DFT results

We ran HSE on BeNa₂GeSe₂S₂ (space group C2) (remark: doubtful: it includes the strain energy of another functional's geometry) and found that its mixing enthalpy with respect to I4̄ Na₂BeGeSe₄ and I4̄ Na₂BeGeS₄ is 4.389 meV/atom.